{"compound": "(111)-oriented Gd2Ni2O5 surface", "space_group": "No. 123", "method": "r2SCAN+U", "remark": "perhaps lowered by a distortion", "surface energy [J/m2]": 0.65}
{"compound": "Ti(CO3)2 (titanium(IV) carbonate)", "space_group": "No. 205", "system": "(201)-oriented surface", "method": "r2SCAN", "remark": "perhaps lowered by a distortion", "surface energy [J/m2]": 0.84}
{"compound": "(0001)-oriented Mg2Ti3O8 surface", "space_group": "No. 186", "method": "r2SCAN", "remark": "may be polar", "surface energy [J/m2]": 1.15}
{"compound": "(0001)-oriented rhombohedral yttrium oxyfluoride surface", "method": "r2SCAN", "surface energy [J/m2]": 0.52}
{"compound": "(110)-oriented Na2Pt3B surface", "space_group": "No. 212", "method": "r2SCAN", "surface energy [J/m2]": 0.78}
{"compound": "(011)-oriented Ti3NiC surface", "space_group": "No. 63", "system": "ISPIN = 1", "method": "r2SCAN", "surface energy [J/m2]": 2.17}
{"compound": "(100)-oriented MgAgAl surface", "space_group": "No. 38", "method": "r2SCAN", "surface energy [J/m2]": 1.01}
{"compound": "(20-21)-oriented HfZr3N2 surface", "space_group": "No. 164", "method": "r2SCAN", "surface energy [J/m2]": 1.72}
{"compound": "Zr2TiRh3", "space_group": "Immm", "system": "(001) surface", "method": "r2SCAN", "surface energy [J/m2]": 1.61}
{"compound": "(310)-oriented LaNi2Al3 surface", "space_group": "No. 63", "system": "ISPIN = 1", "method": "r2SCAN", "surface energy [J/m2]": 1.62}
{"compound": "Li5YS4", "space_group": "P2/m", "system": "(100) surface", "method": "r2SCAN", "surface energy [J/m2]": 0.46}
{"compound": "(210)-oriented Pr2MgSi2 surface", "space_group": "No. 127", "method": "r2SCAN", "surface energy [J/m2]": 1.28}
{"compound": "(310)-oriented Y16Zn7CrS32 surface", "space_group": "No. 215", "method": "r2SCAN", "remark": "may be polar", "surface energy [J/m2]": 0.67}
{"compound": "Fe4Zn", "space_group": "Fmmm", "system": "(001) surface", "method": "r2SCAN", "surface energy [J/m2]": 1.74}
{"compound": "(111)-oriented V6CoPd surface", "space_group": "No. 200", "method": "r2SCAN", "surface energy [J/m2]": 2.76}
{"compound": "(10-11)-oriented VAl5 surface", "space_group": "No. 182", "method": "r2SCAN", "surface energy [J/m2]": 1.43}
{"compound": "(01-11)-oriented TiMnAs2 surface", "space_group": "No. 164", "method": "r2SCAN", "surface energy [J/m2]": 1.10}
{"compound": "CoPt3Si8", "space_group": "Pm-3m", "system": "(221) surface, no spin", "method": "LDA", "surface energy [J/m2]": 1.31}
{"compound": "(10-17)-oriented U2GaAl3 surface", "space_group": "No. 166", "method": "r2SCAN", "surface energy [J/m2]": 1.35}
{"compound": "(001)-oriented PbSnTe2 surface", "space_group": "No. 123", "method": "r2SCAN", "remark": "perhaps lowered by a distortion", "surface energy [J/m2]": 0.26}
{"compound": "(10-11)-oriented Ti3VGa2N2 surface", "space_group": "No. 156", "method": "r2SCAN", "surface energy [J/m2]": 1.92}
{"compound": "(110)-oriented Th2Al3Si4 surface", "space_group": "No. 64", "method": "r2SCAN", "surface energy [J/m2]": 1.05}
{"compound": "(101)-oriented Ti3IrN surface", "space_group": "No. 74", "method": "PBEsol", "surface energy [J/m2]": 2.47}
{"compound": "(116)-oriented CuHgSe2 surface", "space_group": "No. 122", "method": "r2SCAN", "surface energy [J/m2]": 0.34}